Q: What does PET-OMat-S (machine-learned potential) give for ordered Ta₀.₇₅Nb₀.₂₅Ge (Pmmm, #47)?
A: The heat of formation is 0.06 eV/atom.

Task: estimate the MACE-MPA-0 (machine-learned potential) result for NbZr₂O₆ (P3̄m1, #164).
Answer: heat of formation -3.12 eV/atom

Q: What does optB86b-vdW give for Ti2MoN3 (P-3m1) (remark: doubtful: it includes the strain energy of another functional's geometry)?
A: The heat of formation is -1.43 eV/atom.

Task: estimate the LDA result for Ga4TeSe2S (R3m) (remark: doubtful: it includes the strain energy of another functional's geometry).
Answer: heat of formation -0.48 eV/atom

Task: estimate the PBEsol result for Cd₆S₅Se (P3m1, #156).
Answer: heat of formation -0.61 eV/atom

Q: What does r2SCAN+rVV10 give for Ta₄WHfC₆ (P3m1, #156) (remark: doubtful: it includes the strain energy of another functional's geometry)?
A: The heat of formation is -0.66 eV/atom.

Q: What does r2SCAN give for ordered PtGe₀.₅Si₀.₅ (P2₁, #4) (remark: doubtful: it includes the strain energy of another functional's geometry)?
A: The heat of formation is -0.39 eV/atom.

Task: estimate the rSCAN result for Pb2FeTaO6 (Pmm2) (remark: not the ground state; doubtful: it includes the strain energy of another functional's geometry).
Answer: heat of formation -2.08 eV/atom

Task: estimate the PBE result for CrVO₄ (Cmmm, #65) (remark: doubtful: it includes the strain energy of another functional's geometry).
Answer: heat of formation -2.14 eV/atom

Task: estimate the PET-MAD-S 1.6 (machine-learned potential) result for ScTaN₂ (P6₃/mmc, #194).
Answer: heat of formation -1.91 eV/atom

Q: What does LDA give for As₈Te₉ (R3̄m, #166)?
A: The heat of formation is -0.01 eV/atom.

Task: estimate the PBE+D3(BJ) result for ordered AlAs₀.₂₅P₀.₇₅ (P4̄3m, #215) (remark: doubtful: it includes the strain energy of another functional's geometry).
Answer: heat of formation -0.53 eV/atom

Task: estimate the PBE result for ordered Sn₀.₂₅Si₀.₇₅ (R3m, #160).
Answer: heat of formation 0.16 eV/atom

Task: estimate the PBE result for TaNbVSi6 (P2).
Answer: heat of formation -0.49 eV/atom

Task: estimate the LDA result for ordered Sn₀.₁₂₅Ge₀.₁₂₅Si₀.₇₅ (R3m, #160).
Answer: heat of formation 0.07 eV/atom

Q: What does PBE give for wurtzite CdTe (P63mc) (started as Cmc21)?
A: The heat of formation is -0.46 eV/atom.
Measurements on CdTe (zincblende, F-43m) find a formation enthalpy of -22.1 kcal/mol, or -0.479 eV/atom.

Task: estimate the PBEsol result for Li₂F (P3̄m1, #164).
Answer: heat of formation -2.02 eV/atom

Q: What does PBEsol+D3 give for Pb₂CdI₆ (P3m1, #156)?
A: The heat of formation is -1.15 eV/atom.

Q: What does r2SCAN give for Ag3Bi2SbTe6 (P-3m1)?
A: The heat of formation is -0.15 eV/atom.

Task: estimate the LDA result for BaSrZr2O6 (P4/mmm).
Answer: heat of formation -3.66 eV/atom

Q: What does PBE+U give for K₃MnCo₂F₉ (P6₃/mmc, #194)?
A: The heat of formation is -2.78 eV/atom.

Q: What does PBEsol give for Mn₂P (P6̄2m, #189)?
A: The heat of formation is -0.59 eV/atom.

Task: estimate the LDA result for NbS₂ (P6₃/mmc, #194) (remark: doubtful: it includes the strain energy of another functional's geometry).
Answer: heat of formation -1.25 eV/atom
Measurements on NbS2 (phase not stated) find a formation enthalpy of -356 kJ/mol, or -1.23 eV/atom (298.15 K).

Task: estimate the PBEsol result for Fe4CoPdNi2 (Amm2).
Answer: heat of formation 0.04 eV/atom

Q: What does LDA give for In₂AlAs₃ (I4̄m2, #119)?
A: The heat of formation is -0.29 eV/atom.

Task: estimate the LDA result for ordered Sn₀.₅Ge₀.₅Te₂ (Cmc2₁, #36).
Answer: heat of formation -0.07 eV/atom

Q: What does r2SCAN give for Au3Mg2 (P-3m1) (remark: doubtful: it includes the strain energy of another functional's geometry)?
A: The heat of formation is -0.43 eV/atom.

Q: What does AM05 give for ordered Sn₂.₅Si₀.₅Pb₂ (R3m, #160)?
A: The heat of formation is 0.20 eV/atom.

Q: What does PET-OMAD-S (machine-learned potential) give for Cd₃B₂Sn₃C₂ (P6̄m2, #187)?
A: The heat of formation is 0.93 eV/atom.

Q: What does LDA give for Al3Ga2Sb3As2 (R3m)?
A: The heat of formation is -0.24 eV/atom.

Q: What does LAK give for Ga₄Al₃As₇ (R3m, #160) (R3m order with 29% unlike pairs) (remark: doubtful: it includes the strain energy of another functional's geometry)?
A: The heat of formation is -0.52 eV/atom.

Q: What does LDA give for ScGaAl₂N₄ (Cm, #8)?
A: The heat of formation is -1.72 eV/atom.